{"compound": "perovskite (SrTiO3)_4 containing 3 substitutional Ba at Sr positions", "system": "lowest arrangement found, (001) film clamped to the lattice of SrRuO3, space group P4mm, pseudocubic axes a ≤ b", "method": "DFT (LDA)", "remark": "not checked against measurements; for one orientation of the dopants; the cell is polar, so this may be a frozen ferroelectric's response; omits the quantum motion that keeps real SrTiO3 non-polar; includes local shifts around the defects", "ionic contribution to the polarization based on formal charges [μC/cm2]": 19.6}
{"compound": "pseudomorphic Ti on Pt(111)", "method": "r2SCAN+rVV10", "misfit strain εm of the film, referenced to its own hcp (0001) (tensile positive) [%]": -5.2}
{"compound": "H-transfer step from adsorbed CCCHCHCHO to the Cu(111) surface, CCCHCHCHO* → CCCHCCHO* + H*", "method": "r2SCAN+rVV10//rev-vdW-DF2", "remark": "the same calculation in rev-vdW-DF2 missed its lab check", "barrier height from the adsorbed reactant to the transition state [eV]": 0.99}
{"compound": "aqueous [Al(OH)3(H2O)2]", "system": "trigonal bipyramidal, singlet", "method": "ωB97M-V/SMD//B3LYP-D4 with no outer waters", "IAO charge on Al [e]": 1.49, "mean q_IAO per OH ligand [e]": -0.62, "mean net charge per inner-sphere water molecule in the intrinsic atomic orbital basis [e]": 0.18, "net atomic charge of the most positive H from IAO population analysis [e]": 0.440}
{"compound": "W(110) (clean surface)", "system": "ordered monolayer of the phosphonic acid C12H27O3P (R-PO(OH)2 → RPO3* + H2, R = dodecyl), 3.54 molecules per nm², 1 per cell", "method": "rev-vdW-DF2", "remark": "this kind of calculation missed its lab check; such tilts were far too large", "off-normal tilt of the molecular chains [degrees]": 51}
{"compound": "Al", "space_group": "Fm-3m, #225", "system": "Mo_Al-H_i pair, 108-site supercell, 1.75 Å apart, sharing 4 host neighbours, H beside 5 Al", "method": "PBEsol on rescaled r2SCAN geometries", "remark": "not checked against measurements; takes r2SCAN's k-mesh correction, which is too large for this functional", "E_bind (> 0 attractive, < 0 repulsive) [eV]": 0.238}
{"compound": "diamond cubic Si", "system": "iron-zinc pair (Fe_i–Zn_Si), net spin 4 μB at charge 0 and 3 μB at charge -1", "method": "hybrid DFT (HSE06)", "(-1/0) CTL above the VBM [eV]": 0.78, "(-1/0) CTL below the CBM [eV]": 0.36}
{"compound": "SiH3F(ads) → SiH3(ads) + F(ads) on Ni-terminated δ-Ni2Si(100) (axes b < a < c)", "method": "optB88-vdW//rev-vdW-DF2", "remark": "not checked against measurements", "ΔE of reaction with adsorbates at infinite separation [eV]": 0.26}
{"compound": "a-HfO2 slab with 6.7 surface OH per nm²", "system": "reaction O-H* + Hf(NMe2)4 → O-Hf(NMe2)3* + HNMe2 (Hf(NMe2)4 = tetrakis(dimethylamido)hafnium) at a full inhibitor layer of ethanethiol (bound by EtSH + OH* → C2H5S* + H2O; 3.3 per nm²), less one molecule per cell,, 1.19 nm² cell", "method": "HSE06-D3(BJ)//r2SCAN+rVV10", "remark": "not checked against measurements; one patch of a glass that a learned potential made; the separated products may be too high", "reaction energy including product desorption, relative to the separated reactants [eV]": -1.59}
{"compound": "H-transfer step from adsorbed CHC(O)O to the Ru(10-15) surface, CHC(O)O* → CC(O)O* + H*", "method": "optB88-vdW//rev-vdW-DF2", "remark": "the same calculation in rev-vdW-DF2 missed its lab check", "barrier height from the adsorbed reactant to the transition state [eV]": 0.39}
{"compound": "the reaction Mo(PhEt)2(g) + 16 H2O2(g) → Mo(s) + 16 CO2(g) + 26 H2(g)", "system": "PhEt: ethylbenzene", "method": "ωB97M-V with measured sublimation enthalpies", "remark": "this method missed its lab check", "enthalpy of reaction at 298 K [eV]": -43.90}
{"compound": "amorphous InGaZnO4 with a low mass density of 5.53 g cm⁻³", "system": "O atom (neighbours Ga at 1.80 Å (which has 4 O), Zn at 1.87 Å (4 O), Zn at 1.97 Å (4 O)), defect-free, quenched sample 1, 1 eV broadening, energy scale calibrated to ZnO's measured peak", "method": "r2SCAN with half a core hole", "remark": "not checked against measurements; a learned potential made the glass", "absolute height of the 1st of 3 peaks in the oxygen K-edge absorption spectrum [Mb]": 1.21, "O K-edge XAS peak cross-section (peak 2 of 3) [Mb]": 1.02, "σ_peak (O K-edge XAS, peak 3 of 3) [Mb]": 0.59}
{"compound": "parallel vdW bilayer with the lower WSe2 layer on AbA sites and the upper MoSe2 layer on BcB sites", "system": "sites lettered from the bottom, anions in capitals, strained to a common lattice", "method": "rev-vdW-DF2 with spin-orbit coupling", "remark": "not checked against measurements", "valence-band maximum (VBM) at K vs. vacuum above the slab [eV]": -5.185, "wavefunction weight on layer 1 from the bottom at the valence band edge Ev [%]": 100, "wavefunction weight on layer 2 from the bottom at the valence band edge Ev [%]": 0.00, "conduction band edge Ec at 0.56 of the Γ–K distance from the zone center, relative to the vacuum level on the upper side [eV]": -4.130, "fraction of the CBM state localized on layer 1 from the bottom [%]": 44, "fraction of the CBM state localized on layer 2 from the bottom [%]": 56}
{"compound": "substitutional Mn on the Si site at the (112)[1-10] symmetric tilt grain boundary of C11b MoSi2", "system": "1.22 solute atoms per nm²", "method": "DFT (r2SCAN)", "remark": "the functionals differ on the solute's moment", "Mn solute magnetic moment [Bohr magnetons]": 3.49}
{"compound": "initially bare RuAl(110), after adsorbing 12.0 I per nm²", "system": "removal of one surface atom as AlI3(g), 1.00 nm² cell", "method": "rev-vdW-DF2//r2SCAN+rVV10", "remark": "not checked against measurements; a rebuilt layer, which a real surface needn't reach; an upper bound; r2SCAN+rVV10's magnetism here may be an artefact", "energy of removal at the most favourable site found, using surface ligands where any are needed [eV]": 0.90}
{"compound": "amorphous indium gallium zinc oxide with an atomic ratio of In:Ga:Zn = 2:1:1", "system": "Ga atom (bonded to 4 O; 3.73 Å from the defect) at interstitial H (charge +1; as a hydroxyl; nearest metals Zn at 2.6 Å, In at 2.6 Å, In at 2.6 Å, Zn at 3.0 Å and Ga at 3.0 Å)", "method": "HSE06 on r2SCAN geometries", "remark": "such values missed their lab check; a learned potential made the glass", "⁷¹Ga quadrupole coupling constant (C_Q) [MHz]": -18.1}
{"compound": "amorphous gallium-zinc oxide (1:2 Ga:Zn)", "system": "Zn atom (bonded to 4 O; 3.39 Å from the defect) at an O vacancy holding one H (charge +1; as H on metal; the missing O was bonded to 2 Ga and 1 Zn; nearest metals Ga at 1.7 Å, Zn at 2.9 Å, Ga at 3.0 Å, Zn at 3.4 Å and Zn at 3.4 Å)", "method": "DFT (r2SCAN)", "remark": "not checked against measurements; a learned potential made the glass; without the cell's charged background, about 0.2 eV higher per unit of positive charge; with the core hole its sign may differ", "Zn 1s binding energy shift in the initial-state approximation, relative to the Zn mean in the pristine film [eV]": 0.69, "initial-state ΔBE(Zn 1s) vs. the same atom without the defect [eV]": -0.01}
{"compound": "a-Si2N2O", "system": "one triplet O2 molecule, at one cell's lowest site, centred 2.62 Å from the nearest atom of the undisturbed glass, closest contact O to O 2.67 Å", "method": "PBE0-D3(BJ) on r2SCAN+rVV10 geometries", "remark": "not checked against measurements; a learned potential made the glass; the search can miss sites where the gas takes an electron or reacts", "gas insertion energy E_ins (w.r.t. the free gas, negative for binding) [eV]": 0.11}
{"compound": "aqueous conversion of [Ce(C3H2O4)(H2O)8]⁺ (tricapped trigonal prismatic, doublet, ligand bound by 1 carboxyl O) to [Ce(C3H2O4)(H2O)7]⁺ (square antiprismatic, doublet, ligand bound by 1 carboxyl O)", "system": "balanced by liquid water; ligand, in any protonation state: malonate", "method": "ωB97M-V/SMD//B3LYP-D4 with no outer waters", "remark": "not checked against measurements", "change in standard Gibbs free energy at 25 °C [kJ/mol]": 5.9}
{"compound": "the gas-phase dissociative electron attachment e⁻ + InMe2Et → InMe2 + C2H5⁻", "method": "ωB97M-V//ωB97X-D3(BJ)", "remark": "not checked against measurements", "thermochemical threshold at 0 K [eV]": 2.73}
{"compound": "reaction of MoF6 with HCOOH to form Mo(HCOO)F5 and HF in the gas phase", "method": "ωB97X-D3(BJ) (ωB97X-V for some structures)", "singlet TS entropy relative to isolated reactants (T = 298 K, p = 1 bar) [J/(mol K)]": -156.7, "zero-point energy of the singlet transition state relative to the separated reactants [kJ/mol]": 2.4}
{"compound": "zinc-blende SiGe", "space_group": "F-43m", "system": "interstitial B, an ordered alloy, charge +1, C3v symmetry, local vibrational mode: the highest of 3 found about its light atoms", "method": "DFT (r2SCAN)", "remark": "the structure may be metastable in r2SCAN; further local modes may be missing", "isotopic shift Δν in the harmonic approximation (¹⁰B relative to ¹¹B at the B atom of the defect) [cm^-1]": 29.5, "harmonic frequency shift on substituting ³⁰Si for ²⁸Si at a neighboring site 2.02 Å from the defect B atom [cm^-1]": -2.6}
{"compound": "the aqueous cleavage of the Si-H bond of Si(OSiH3)3-H (a cluster model of silicon's native oxide) by HF with HCl", "system": "3 further explicit waters, etchant at 1 mol/L, its parts already together, an alternative to the lowest path found, direct path with no adduct", "method": "ωB97M-V/C-PCM//B3LYP-D4", "remark": "this method missed its lab check", "Δ‡G at 25 °C (greatest increase from the reactants or any preceding local minimum) [kJ/mol]": 110.9}
{"compound": "bare (110) face of NiAl", "system": "surface Ni atom (bonded to 6 Al and 4 Ni, and to B of the adsorbate; 0.2 Å below the adsorbate-free surface's top heavy atom) beside intact adsorbed BH3, coverage 1.08 per nm²", "method": "r2SCAN+rVV10", "smallest bonded Ni–Al distance [Å]": 2.37, "longest Ni–Al bond length [Å]": 2.54, "shortest Ni-Ni bond distance [Å]": 2.74, "longest Ni–Ni bond length [Å]": 2.95, "d(Ni–B_ads) [Å]": 2.18}